First-principles data

Formula, Space group, Method, Result
Pd3Pt2Au, P4/mmm, DFT (r2SCAN), platinum electric field gradient (Vzz) -1.61 ×10²¹ V/m²; Pt-site field-gradient asymmetry parameter 0.00; gold electric field gradient (Vzz) 1.65 ×10²¹ V/m²; Au-site field-gradient asymmetry parameter 0.00; magnitude of CQ(Au) 21.8 MHz; highest-frequency Au NQR line 10.9 MHz
ThIr3B2, P6/mmm, DFT (r2SCAN), iridium electric field gradient (Vzz) 10.2 ×10²¹ V/m²; Ir-site field-gradient asymmetry parameter 0.85
intermetallic Ca₃Ag₂Au, P4/mmm, DFT (r2SCAN), gold electric field gradient (Vzz) -0.37 ×10²¹ V/m²; Au-site field-gradient asymmetry parameter 0.00; magnitude of CQ(Au) 4.89 MHz; highest-frequency Au NQR line 2.44 MHz
intermetallic La₁₃Al₂, P-1, DFT (r2SCAN), aluminum electric field gradient (Vzz) -0.91 ×10²¹ V/m²; Al-site field-gradient asymmetry parameter 0.07; magnitude of CQ(Al) 3.23 MHz; highest-frequency Al NQR line 0.968 MHz
NaSr₃OsO₆ (sodium strontium osmium oxide), R-3c, DFT (r2SCAN), osmium electric field gradient (Vzz) -0.56 ×10²¹ V/m²; Os-site field-gradient asymmetry parameter 0.00; magnitude of CQ(Os) 11.6 MHz; highest-frequency Os NQR line 5.78 MHz
intermetallic CaPtZn₂, Cmcm, DFT (r2SCAN), platinum electric field gradient (Vzz) 10.9 ×10²¹ V/m²; Pt-site field-gradient asymmetry parameter 0.12
intermetallic Nb₂FeAu, P4/mmm, DFT (r2SCAN), gold electric field gradient (Vzz) -13.3 ×10²¹ V/m²; Au-site field-gradient asymmetry parameter 0.18; magnitude of CQ(Au) 175 MHz; highest-frequency Au NQR line 88.2 MHz
intermetallic CaPtGaSn, Cmc2₁, DFT (r2SCAN), platinum electric field gradient (Vzz) -9.39 ×10²¹ V/m²; Pt-site field-gradient asymmetry parameter 0.62
intermetallic La₄RhPtAu₂, P2/m, DFT (r2SCAN), platinum electric field gradient (Vzz) -7.05 ×10²¹ V/m²; Pt-site field-gradient asymmetry parameter 0.06
intermetallic La₃Sn₂, P4/mbm, DFT (r2SCAN), tin electric field gradient (Vzz) 17.2 ×10²¹ V/m²; Sn-site field-gradient asymmetry parameter 0.31
Ca2Ir2P, C2/c, DFT (r2SCAN), iridium electric field gradient (Vzz) -37.8 ×10²¹ V/m²; Ir-site field-gradient asymmetry parameter 0.89
intermetallic LaAuGa, Pnma, DFT (r2SCAN), gold electric field gradient (Vzz) 23.7 ×10²¹ V/m²; Au-site field-gradient asymmetry parameter 0.23
La₄Ir₂Se (lanthanum iridium selenide), R-3m, r2SCAN+rVV10, iridium electric field gradient (Vzz) -3.95 ×10²¹ V/m²; Ir-site field-gradient asymmetry parameter 0.00; magnitude of CQ(Ir) 77.9 MHz; highest-frequency Ir NQR line 38.9 MHz
intermetallic Ca₂AuBi, P4/mmm, r2SCAN+rVV10, gold electric field gradient (Vzz) 17.1 ×10²¹ V/m²; Au-site field-gradient asymmetry parameter 0.00
intermetallic V₂FePt₂, C2/m, DFT (r2SCAN), platinum electric field gradient (Vzz) 2.91 ×10²¹ V/m²; Pt-site field-gradient asymmetry parameter 0.82
Y₄OsCl₄ (yttrium osmium chloride), C2/c, r2SCAN+rVV10, osmium electric field gradient (Vzz) 15.3 ×10²¹ V/m²; Os-site field-gradient asymmetry parameter 0.13; magnitude of CQ(Os) 318 MHz; highest-frequency Os NQR line 160 MHz